Simulation summary

Calculations on monoclinic C₈H₆O₄ (No. 14) with r2SCAN+rVV10 yield an energy above the convex hull of 347 meV atom⁻¹, a cohesive energy of 5.14 eV per atom and a density of 1.69 g/cm3.
With r2SCAN+U shifted to the HSE06 gap, we obtain for monoclinic FFeO₃Se (No. 14) a refractive index for 589 nm light polarised parallel to the b-axis of 1.91, a refractive index n for 589 nm light polarised nearly normal to the b–c plane of 2.03 and a principal index of refraction at λ = 589 nm with vibration direction 5° from c of 2.11.
With r2SCAN, we obtain for cubic Mg₂₃RuY₆ (No. 225) a formation energy from the elements of -0.11 eV per atom.
Calculations on trigonal HfInO₆Sb (No. 163) with r2SCAN yield a theoretical band gap of 2.91 eV.
With r2SCAN, we obtain for tetragonal CuGa₄Ir₃Y₂ (No. 115) an ε2 at 3 eV excluding the intraband (Drude) term of 11 and an ε2 at 5 eV excluding the intraband (Drude) term of 7.6.
Calculations on orthorhombic Cl₄RbTl₃ (No. 65) with r2SCAN+rVV10 yield a mean Bader atomic volume of rubidium of 27.7 Å^3, a mean Bader atomic volume of thallium of 32.7 Å^3 and a mean Bader atomic volume of chlorine of 34.2 Å^3.
Calculations on tetragonal O₆Pd₂Sb (No. 136) with r2SCAN yield a Pd 4d orbital occupancy per atom of 8.0, a barycentre of the filled part of the Pd 4d band referenced to the Fermi energy of -4.24 eV, a Sb 5s orbital occupancy per atom of 0.8, a barycentre of the filled part of the Sb 5s band referenced to the Fermi energy of -9.29 eV, a Sb 5p orbital occupancy per atom of 1.1 and a barycentre of the filled part of the Sb 5p band referenced to the Fermi energy of -6.23 eV.
Calculations on Zr2RuPtBi2 (I-42d) with r2SCAN shifted to the HSE06 gap yield a refractive index at 589 nm (E ⊥ c) of 5.56 and a refractive index along the c axis at 589 nm of 5.79.
With r2SCAN, we obtain for triclinic Al₂Ga₄Sn (No. 2) a Ga 4s orbital occupancy per atom of 1.2, a barycentre of the filled part of the Ga 4s band referenced to the Fermi energy of -5.70 eV, a Ga 4p orbital occupancy per atom of 2.0, a barycentre of the filled part of the Ga 4p band referenced to the Fermi energy of -4.08 eV, an Al 3p orbital occupancy per atom of 1.9 and a barycentre of the filled part of the Al 3p band referenced to the Fermi energy of -4.84 eV.
Calculations on monoclinic Fe₂O₅Te (No. 14) with r2SCAN+U yield a B/G of 1.77, a vl of 5.85 km s⁻¹, a shear sound velocity of 3.32 km s⁻¹, a Debye-averaged speed of sound of 3.69 km s⁻¹, a Debye temperature of 472 K and a κph,min of 1.3 W m⁻¹ K⁻¹.
With r2SCAN, we obtain for cubic Co₂GeS₄ (No. 227) a μ_0M_s of 0.19 T and a spin polarization P at the Fermi energy of 88 %.
Calculations on monoclinic CaGe₂IrLa (No. 12) with r2SCAN yield a resistivity × MFP, worst axis of 75.7 ×10⁻¹⁶ Ω m².
With r2SCAN, we obtain for CrMnAlB2 (Amm2) an average Bader charge of Cr of 0.40 e, an average Bader charge of Mn of 0.18 e, an average Bader charge of Al of 1.64 e and an average Bader charge of B of -1.11 e.
Calculations on tetragonal AuPdZn₅ (No. 123) with r2SCAN yield a mean Bader atomic volume of palladium of 19.2 Å^3, a mean Bader atomic volume of gold of 22.9 Å^3 and a mean Bader atomic volume of zinc of 13.7 Å^3.
With r2SCAN, we obtain for orthorhombic GaMg₃Pt₂ (No. 72) an orbital-resolved DOS at EF for Pt 5d (eV⁻¹ per Pt atom) of 0.22, an orbital-resolved DOS at EF for Ga 4s (eV⁻¹ per Ga atom) of 0.098 and an orbital-resolved DOS at EF for Ga 4p (eV⁻¹ per Ga atom) of 0.59.
Calculations on monoclinic As₂Te₅ (No. 12) with r2SCAN+rVV10 yield an ε2 at 3 eV excluding the intraband (Drude) term of 24 and an ε2 at 5 eV excluding the intraband (Drude) term of 4.3.
Calculations on monoclinic As₂La₆SSe₃ (No. 12) with r2SCAN+rVV10 yield an average Bader charge of La of 1.59 e, an average Bader charge of As of -1.80 e, an average Bader charge of Se of -1.46 e and an average Bader charge of S of -1.59 e.
With r2SCAN+rVV10, we obtain for tetragonal Cl₄PbPd (No. 119) an electron band mass of 0.99 m₀.
Calculations on tetragonal NbTi₅Zn₂ (No. 139) with r2SCAN yield an average interband contribution to Im(ε) in the 800–2500 nm range of 38.
With HSE06, we obtain for rock-salt MnO a maximum absolute site-projected moment within Mn spheres of 4.26 Bohr magnetons. In experiments on it, the ordered moment is 4.79 μB (for Mn).
Calculations on rhombohedral Ca₂Pd₃Sb (No. 166) with r2SCAN yield a Re(ε) at 633 nm of -5.5 and an imaginary dielectric function ε2(633 nm) of 12.
Calculations on monoclinic Ca₂MgO₆Pu (No. 14) with r2SCAN shifted to the HSE06 gap yield a n(0) of 2.04, an optical permittivity ε_opt of 4.16, a refractive index at 589 nm of 2.11, an optical birefringence (λ → ∞) of 0.042, a 589 nm birefringence of 0.057 and a direct absorption onset at α = 1 μm⁻¹ of 2.67 eV.
With r2SCAN+U, we obtain for tetragonal BaLaMn₂O₅ (No. 123) a magnitude of the La quadrupole coupling constant of 35.8 MHz, a highest nuclear quadrupole resonance frequency of lanthanum of 7.67 MHz, an electric field gradient Vzz at Mn of -0.24 ×10²¹ V/m², an EFG asymmetry parameter η at the Mn site of 0.00, a magnitude of the Mn quadrupole coupling constant of 1.92 MHz and a highest nuclear quadrupole resonance frequency of manganese of 0.577 MHz.
Calculations on Fr2PdF5 (P4/mmm) with r2SCAN yield a c-axis hole effective mass of 0.19 m₀.